Computed values

a shorted capacitor of wurtzite Al0.67Sc0.33N (0001) between Ru(0001) electrodes, 8 cation planes thick, ordered alloy with zigzag chains of the rarer cation, hcp Ru strained to fit the film, abrupt single-domain model, with 2/3 N added for each outermost cation at its top interface
functional: RPBE on r²SCAN+rVV10 geometries
remark: not checked against measurements
Δ[(φ<sub>n</sub>,top + φ<sub>n</sub>,bottom)/2] between polarization states (up − down): -0.22 eV
areal energy difference ΔE/A (polarised up minus polarised down): -1.84 J m-2

wurtzite-type Al<sub>0.67</sub>Sc<sub>0.33</sub>N(0001) capacitor with Ti-terminated TiN(111) electrodes at zero bias, 8 cation planes thick, ordered alloy with zigzag chains of the rarer cation, rock-salt TiN strained to fit the film, abrupt single-domain model, with Al in place of all the outermost cations at its top interface
functional: LDA on r²SCAN+rVV10 geometries
remark: not checked against measurements; the electrode is strained by up to 5.6%
Δ[(φ<sub>n</sub>,top + φ<sub>n</sub>,bottom)/2] between polarization states (up − down): -0.11 eV
areal energy difference ΔE/A (polarised up minus polarised down): 0.13 J m-2

ferroelectric Pca2_1 HfO<sub>2</sub>(111) film sandwiched between Ru(0001) electrodes under short-circuit conditions, 6 cation planes thick, hcp Ru strained to fit the film, abrupt single-domain model, polarization counted from cubic fluorite, with 1 O removed for each outermost cation at its top interface
functional: PBEsol on r²SCAN+rVV10 geometries
remark: not checked against measurements
Δ[(φ<sub>n</sub>,top + φ<sub>n</sub>,bottom)/2] between polarization states (up − down): -0.27 eV
areal energy difference ΔE/A (polarised up minus polarised down): 0.28 J m-2

Mo(110)/wz-Al<sub>0.67</sub>Sc<sub>0.33</sub>N(0001)/Mo(110) heterostructure under short-circuit conditions, 8 cation planes thick, ordered alloy with zigzag chains of the rarer cation, bcc Mo strained to fit the film, single domain, with Ga in place of all the outermost cations at its top interface
functional: RPBE on r²SCAN+rVV10 geometries
remark: not checked against measurements; an interface reacted
Δ[(φ<sub>n</sub>,top + φ<sub>n</sub>,bottom)/2] between polarization states (up − down): 0.37 eV
areal energy difference ΔE/A (polarised up minus polarised down): -0.86 J m-2